Calculated properties

When the Te<sub>i</sub> defect in tetragonal Cd<sub>5</sub>TeS<sub>4</sub> (I-4m2) (under the most favorable growth conditions for the defect) is calculated with r2SCAN+rVV10 with HSE06 band edges, the formation energy for E<sub>F</sub> in the middle of the band gap is 1.85 eV. When the H<sub>i</sub> defect in orthorhombic barium zinc oxide (BaZn<sub>2</sub>O<sub>3</sub>) (Immm) (under the most favorable growth conditions for the defect) is calculated with r2SCAN with HSE06 band edges, the formation energy for E<sub>F</sub> in the middle of the band gap is 0.63 eV. We ran r2SCAN with HSE06 band edges on the Al<sub>Ti</sub> defect in orthorhombic BaTiO<sub>3</sub> (barium titanate) (C222<sub>1</sub>) (4a site (0.03, 0, 0), most favorable growth conditions for the defect) and found that its formation energy for E<sub>F</sub> in the middle of the band gap is 0.24 eV. When the La<sub>Ba</sub> defect in trigonal Ba<sub>3</sub>CdTa<sub>2</sub>O<sub>9</sub> (barium cadmium tantalate) (P-3m1) (Wyckoff position 2d (1/3, 2/3, 0.34), most favorable growth conditions for the defect) is calculated with r2SCAN with HSE06 band edges (remark: further charges may be stable), the formation energy for E<sub>F</sub> in the middle of the band gap is 0.17 eV. We ran r2SCAN+rVV10 with HSE06 band edges on the Cd<sub>i</sub> defect in cubic magnesium cadmium sulfide (MgCd<sub>3</sub>S<sub>4</sub>) (P-43m) (under the most favorable growth conditions for the defect) (remark: further charges may be stable) and found that its formation energy for E<sub>F</sub> in the middle of the band gap is 0.64 eV. We ran r2SCAN with HSE06 band edges on the Bi<sub>W</sub> defect in orthorhombic bismuth tungsten oxide (Bi<sub>2</sub>W<sub>2</sub>O<sub>9</sub>) (Pbcn) (under the most favorable growth conditions for the defect) and found that its formation energy for E<sub>F</sub> in the middle of the band gap is 3.13 eV. When Cl on O's site in Ca2V2O7 (C2/m) (site 2c at 0 0 0.5, in the growth that favours it most) is calculated with r2SCAN with HSE06 band edges (remark: further charges may be stable), the formation energy for E<sub>F</sub> in the middle of the band gap is 0.57 eV. When the Mn<sub>In</sub> defect in rhombohedral indium aluminum antimonide (InAlSb<sub>2</sub>) (R3m) (under the most favorable growth conditions for the defect) is calculated with r2SCAN+rVV10 with HSE06 band edges (remark: further charges may be stable), the formation energy for E<sub>F</sub> in the middle of the band gap is 0.52 eV. When the Al<sub>i</sub> defect in rhombohedral potassium lithium aluminum hydride (K<sub>2</sub>LiAlH<sub>6</sub>) (R-3m) (μ<sub>i</sub> fixed by the host's decomposition phases) is calculated with r2SCAN with HSE06 band edges, the formation energy for E<sub>F</sub> in the middle of the band gap is 2.70 eV. When O on N's site in Mg4ZrN4 (P-1) (site 2i at 0.35 0.34 0.49, in the growth that favours it most) is calculated with r2SCAN with HSE06 band edges (remark: further charges may be stable), the formation energy for E<sub>F</sub> in the middle of the band gap is -0.57 eV. When the Ti<sub>Al</sub> defect in rhombohedral magnesium aluminum titanium oxide (MgAl<sub>2</sub>TiO<sub>6</sub>) (R3) (3a site (0, 0, 0.21), most favorable growth conditions for the defect) is calculated with r2SCAN with HSE06 band edges, the formation energy for E<sub>F</sub> in the middle of the band gap is -1.20 eV. We ran r2SCAN with HSE06 band edges on the Cl<sub>O</sub> defect in orthorhombic ZnWO<sub>3</sub>F<sub>2</sub> (Cmcm) (Wyckoff position 8f (0, 0.16, 0.11), at the chemical potential limit most favorable to the defect) and found that its formation energy for E<sub>F</sub> in the middle of the band gap is 0.08 eV. When interstitial Sr in BaSrO2 (R-3m) (in the growth that favours it most) is calculated with r2SCAN with HSE06 band edges (remark: further charges may be stable), the formation energy for E<sub>F</sub> in the middle of the band gap is 1.31 eV. When Pr on Ba's site in BaSi7N10 (Pc) (in the growth that favours it most) is calculated with r2SCAN with HSE06 band edges, the formation energy for E<sub>F</sub> in the middle of the band gap is 1.05 eV. When the Pm<sub>Ba</sub> defect in orthorhombic BaTi<sub>2</sub>O<sub>5</sub> (barium dititanate) (Pnma) (under the most favorable growth conditions for the defect) is calculated with r2SCAN with HSE06 band edges (remark: further charges may be stable), the formation energy for E<sub>F</sub> in the middle of the band gap is -0.91 eV. We ran r2SCAN with HSE06 band edges on the Hf<sub>Zr</sub> defect in monoclinic ZrF<sub>4</sub> (zirconium tetrafluoride) (P2<sub>1</sub>/c) (under the most favorable growth conditions for the defect) and found that its formation energy for E<sub>F</sub> in the middle of the band gap is -0.03 eV. When Co on Ta's site in M-YTaO4 (C2/c) (in the growth that favours it most) is calculated with r2SCAN with HSE06 band edges, the formation energy for E<sub>F</sub> in the middle of the band gap is 0.85 eV. When the P<sub>Si</sub> defect in tetragonal Li<sub>5</sub>La<sub>5</sub>Si<sub>4</sub>N<sub>12</sub> (P-4b2) (under the most favorable growth conditions for the defect) is calculated with r2SCAN with HSE06 band edges, the formation energy for E<sub>F</sub> in the middle of the band gap is -0.45 eV. We ran r2SCAN with HSE06 band edges on interstitial Zn in ZnO (P63mc) (in the growth that favours it most) (remark: further charges may be stable) and found that its formation energy for E<sub>F</sub> in the middle of the band gap is 0.58 eV. We ran r2SCAN+rVV10 with HSE06 band edges on the Vac<sub>H</sub> defect in monoclinic Hf(HPO<sub>4</sub>)<sub>2</sub>·H<sub>2</sub>O (P2<sub>1</sub>/c) (Wyckoff site 4e at 0.33, 0.77, 0.33, growth conditions giving the lowest defect formation energy) and found that its formation energy for E<sub>F</sub> in the middle of the band gap is -0.22 eV. When the F<sub>S</sub> defect in monoclinic Y<sub>3</sub>ONS<sub>2</sub> (C2/m) (Wyckoff 4i, x = 0.22, y = 0, z = 0.15, growth conditions giving the defect its lowest formation energy) is calculated with r2SCAN with HSE06 band edges (remark: further charges may be stable), the formation energy for E<sub>F</sub> in the middle of the band gap is 0.09 eV. We ran r2SCAN with HSE06 band edges on the In<sub>Ba</sub> defect in monoclinic barium indium oxide (BaIn<sub>2</sub>O<sub>4</sub>) (P2<sub>1</sub>/c) (Wyckoff site 4e at 0.25, 0.74, 0.31, growth conditions giving the lowest defect formation energy) (remark: further charges may be stable) and found that its formation energy for E<sub>F</sub> in the middle of the band gap is -0.44 eV. We ran r2SCAN with HSE06 band edges on the Al<sub>Ti</sub> defect in cubic magnesium titanium oxide (Mg<sub>6</sub>TiO<sub>8</sub>) (Fm-3m) (under the most favorable growth conditions for the defect) (remark: further charges may be stable) and found that its formation energy for E<sub>F</sub> in the middle of the band gap is 0.06 eV. We ran r2SCAN with HSE06 band edges on vanadium on the aluminum site in triclinic AlVO<sub>4</sub> (aluminum vanadate) (P-1) (Wyckoff 2i, x = 0.25, y = 0.8, z = 0.09, growth conditions giving the defect its lowest formation energy) and found that its formation energy for E<sub>F</sub> in the middle of the band gap is -0.08 eV. We ran r2SCAN with HSE06 band edges on Sb on Ge's site in KGeO(PO4) (Pna21) (site 4a at 0.13 0.5 0.56, in the growth that favours it most) and found that its formation energy for E<sub>F</sub> in the middle of the band gap is 0.05 eV. We ran r2SCAN with HSE06 band edges on the Ta<sub>W</sub> defect in triclinic copper tungsten oxide (Cu<sub>2</sub>WO<sub>4</sub>) (P-1) (Wyckoff 2i, x = 0.49, y = 0.07, z = 0.82, growth conditions giving the defect its lowest formation energy) (remark: further charges may be stable) and found that its formation energy for E<sub>F</sub> in the middle of the band gap is 0.05 eV. When the Vac<sub>O</sub> defect in M-niobium pentoxide (Wyckoff 16l, (x, y, z) = (0.07, 0.21, 0), allowed chemical potentials minimizing the defect's ΔH<sub>f</sub>) is calculated with r2SCAN with HSE06 band edges (remark: further charges may be stable; By its imaginary polar vibration the perfect crystal would distort at 0 K, and these numbers are for the undistorted form), the formation energy for E<sub>F</sub> in the middle of the band gap is -1.02 eV. We ran r2SCAN with HSE06 band edges on the La<sub>Ba</sub> defect in monoclinic BaTe<sub>4</sub>O<sub>9</sub> (C2/c) (under the most favorable growth conditions for the defect) and found that its formation energy for E<sub>F</sub> in the middle of the band gap is 0.63 eV. We ran r2SCAN with HSE06 band edges on the Mg<sub>W</sub> defect in double perovskite calcium magnesium tungstate (under the most favorable growth conditions for the defect) (remark: further charges may be stable) and found that its formation energy for E<sub>F</sub> in the middle of the band gap is 5.01 eV. When the Fe<sub>Mg</sub> defect in trigonal Ba<sub>3</sub>MgTa<sub>2</sub>O<sub>9</sub> (barium magnesium tantalate) (P-3m1) (under the most favorable growth conditions for the defect) is calculated with r2SCAN with HSE06 band edges (remark: further charges may be stable), the formation energy for E<sub>F</sub> in the middle of the band gap is -0.74 eV. We ran r2SCAN with HSE06 band edges on the F<sub>O</sub> defect in monoclinic calcium niobium oxide (Ca<sub>4</sub>Nb<sub>2</sub>O<sub>9</sub>) (P2<sub>1</sub>/c) (Wyckoff site 4e at 0.17, 0.17, 0.55, growth conditions giving the lowest defect formation energy) (remark: further charges may be stable) and found that its formation energy for E<sub>F</sub> in the middle of the band gap is -0.97 eV. When the Ti<sub>Al</sub> defect in monoclinic Ca<sub>4</sub>Al<sub>2</sub>Si<sub>2</sub>O<sub>11</sub> (C2) (under the most favorable growth conditions for the defect) is calculated with r2SCAN with HSE06 band edges, the formation energy for E<sub>F</sub> in the middle of the band gap is -0.22 eV.